Calculated properties

r2SCAN + spin-orbit coupling run on hexagonal CrSi2, electrons (remark: The undoped crystal's own electrons and holes change the coefficient by 10 μV/K or more up to 10¹⁹ per cm³ at 600 K and up to 10²⁰ at 900 K, and the second set's often at heavier doping and lower temperature too. Those values, of which some even have their sign reversed, hang on the gap, and on giving electrons and holes the same relaxation time. HSE06 gives these bands a gap of 1.37 eV) finished: thermopower S with 1e+18 carriers/cm³ at 900 K = 73 uV/K, thermopower S with 1e+19 carriers/cm³ at 900 K = -24 uV/K, thermopower S with 1e+20 carriers/cm³ at 900 K = -337 uV/K, thermopower S with 1e+21 carriers/cm³ at 900 K = -214 uV/K
HSE06 + spin-orbit coupling run on ZnP [Pbca], holes finished: thermopower S with 1e+18 carriers/cm³ at 900 K = 595 uV/K, thermopower S with 1e+19 carriers/cm³ at 900 K = 398 uV/K, thermopower S with 1e+20 carriers/cm³ at 900 K = 208 uV/K, thermopower S with 1e+21 carriers/cm³ at 900 K = 73 uV/K
r2SCAN + spin-orbit coupling run on K2MoO2S2 [C2/c], electrons finished: thermopower S with 1e+18 carriers/cm³ at 900 K = -717 uV/K, thermopower S with 1e+19 carriers/cm³ at 900 K = -519 uV/K, thermopower S with 1e+20 carriers/cm³ at 900 K = -320 uV/K, thermopower S with 1e+21 carriers/cm³ at 900 K = -122 uV/K
HSE06 + spin-orbit coupling run on BaSrMgAsP [Cmc21, no. 36], holes finished: thermopower S with 1e+18 carriers/cm³ at 900 K = 663 uV/K, thermopower S with 1e+19 carriers/cm³ at 900 K = 466 uV/K, thermopower S with 1e+20 carriers/cm³ at 900 K = 274 uV/K, thermopower S with 1e+21 carriers/cm³ at 900 K = 110 uV/K
r2SCAN + spin-orbit coupling run on ordered W0.25Mo0.75S2 [P-6m2, no. 187], electrons (remark: The undoped crystal's own electrons and holes change the coefficient by 10 μV/K or more up to 10¹⁸ per cm³ at 900 K, and the second set's often at heavier doping and lower temperature too. Those values hang on the gap, and on giving electrons and holes the same relaxation time. r2SCAN usually makes a gap too narrow) finished: thermopower S with 1e+18 carriers/cm³ at 900 K = -567 uV/K, thermopower S with 1e+19 carriers/cm³ at 900 K = -562 uV/K, thermopower S with 1e+20 carriers/cm³ at 900 K = -367 uV/K, thermopower S with 1e+21 carriers/cm³ at 900 K = -176 uV/K
HSE06 + spin-orbit coupling run on SrBe3O4 [P-62c, no. 190], electrons finished: thermopower S with 1e+18 carriers/cm³ at 900 K = -546 uV/K, thermopower S with 1e+19 carriers/cm³ at 900 K = -350 uV/K, thermopower S with 1e+20 carriers/cm³ at 900 K = -166 uV/K
r2SCAN + spin-orbit coupling run on Ag2HgSiO4 [Fmm2, no. 42], electrons (remark: The undoped crystal's own electrons and holes change the coefficient by 10 μV/K or more up to 10¹⁹ per cm³ at 300 K, up to 10¹⁹ at 600 K and up to 10²⁰ at 900 K, and the second set's often at heavier doping and lower temperature too. Those values hang on the gap, and on giving electrons and holes the same relaxation time. r2SCAN usually makes a gap too narrow. HSE06 gives these bands a gap of 1.09 eV) finished: thermopower S with 1e+18 carriers/cm³ at 900 K = -90 uV/K, thermopower S with 1e+19 carriers/cm³ at 900 K = -92 uV/K, thermopower S with 1e+20 carriers/cm³ at 900 K = -97 uV/K
HSE06 + spin-orbit coupling run on La2SiO4(CN2) [P21/c, no. 14], holes finished: thermopower S with 1e+18 carriers/cm³ at 900 K = 792 uV/K, thermopower S with 1e+19 carriers/cm³ at 900 K = 594 uV/K, thermopower S with 1e+20 carriers/cm³ at 900 K = 396 uV/K, thermopower S with 1e+21 carriers/cm³ at 900 K = 202 uV/K
HSE06 + spin-orbit coupling run on Bi(SO3)F [P21/m], holes finished: thermopower S with 1e+18 carriers/cm³ at 900 K = 768 uV/K, thermopower S with 1e+19 carriers/cm³ at 900 K = 569 uV/K, thermopower S with 1e+20 carriers/cm³ at 900 K = 371 uV/K, thermopower S with 1e+21 carriers/cm³ at 900 K = 176 uV/K
r2SCAN + spin-orbit coupling run on pyrargyrite (Ag3SbS3), holes (remark: The undoped crystal's own electrons and holes change the coefficient by 10 μV/K or more up to 10¹⁸ per cm³ at 900 K, and the second set's often at heavier doping and lower temperature too. Those values hang on the gap, and on giving electrons and holes the same relaxation time. r2SCAN usually makes a gap too narrow. HSE06 gives these bands a gap of 1.44 eV) finished: thermopower S with 1e+18 carriers/cm³ at 900 K = 487 uV/K, thermopower S with 1e+19 carriers/cm³ at 900 K = 352 uV/K, thermopower S with 1e+20 carriers/cm³ at 900 K = 170 uV/K
r2SCAN + spin-orbit coupling run on TeO3 [Pnma], electrons finished: thermopower S with 1e+18 carriers/cm³ at 900 K = -586 uV/K, thermopower S with 1e+19 carriers/cm³ at 900 K = -389 uV/K, thermopower S with 1e+20 carriers/cm³ at 900 K = -202 uV/K, thermopower S with 1e+21 carriers/cm³ at 900 K = -72 uV/K
r2SCAN + spin-orbit coupling run on SrB2S4 [P21/c], electrons finished: thermopower S with 1e+18 carriers/cm³ at 900 K = -744 uV/K, thermopower S with 1e+19 carriers/cm³ at 900 K = -545 uV/K, thermopower S with 1e+20 carriers/cm³ at 900 K = -347 uV/K, thermopower S with 1e+21 carriers/cm³ at 900 K = -152 uV/K
HSE06 + spin-orbit coupling run on AgBiCr2O8 [I-4, no. 82], holes (remark: The holes are so heavy that they may hop rather than move in bands, which the calculation assumes) finished: thermopower S with 1e+18 carriers/cm³ at 900 K = 853 uV/K, thermopower S with 1e+19 carriers/cm³ at 900 K = 654 uV/K, thermopower S with 1e+20 carriers/cm³ at 900 K = 456 uV/K, thermopower S with 1e+21 carriers/cm³ at 900 K = 258 uV/K
HSE06 + spin-orbit coupling run on C6H4Cu2N4S2 [P21/c, no. 14], holes finished: thermopower S with 1e+18 carriers/cm³ at 900 K = 764 uV/K, thermopower S with 1e+19 carriers/cm³ at 900 K = 566 uV/K, thermopower S with 1e+20 carriers/cm³ at 900 K = 369 uV/K, thermopower S with 1e+21 carriers/cm³ at 900 K = 180 uV/K
r2SCAN + spin-orbit coupling run on Cu2HgSiSe4 [I-42m, no. 121], electrons (remark: The undoped crystal's own electrons and holes change the coefficient by 10 μV/K or more up to 10¹⁸ per cm³ at 600 K and up to 10¹⁹ at 900 K, and the second set's often at heavier doping and lower temperature too. Those values hang on the gap, and on giving electrons and holes the same relaxation time. r2SCAN usually makes a gap too narrow. HSE06 gives these bands a gap of 0.88 eV) finished: thermopower S with 1e+18 carriers/cm³ at 900 K = -114 uV/K, thermopower S with 1e+19 carriers/cm³ at 900 K = -148 uV/K, thermopower S with 1e+20 carriers/cm³ at 900 K = -136 uV/K
r2SCAN + spin-orbit coupling run on Ba3Hf2O5S2 [I4/mmm, no. 139], electrons finished: thermopower S with 1e+18 carriers/cm³ at 900 K = -679 uV/K, thermopower S with 1e+19 carriers/cm³ at 900 K = -481 uV/K, thermopower S with 1e+20 carriers/cm³ at 900 K = -286 uV/K, thermopower S with 1e+21 carriers/cm³ at 900 K = -122 uV/K